## Mo2N [I41/amd]
r2SCAN meta-GGA results
bulk modulus: 318 GPa
observed: Mo2N (phase not stated): bulk modulus = 301 GPa

## TiB2 [P6/mmm]
r2SCAN meta-GGA results
bulk modulus: 263 GPa
observed: bulk modulus = 240 GPa (hexagonal, from single-crystal elastic constants)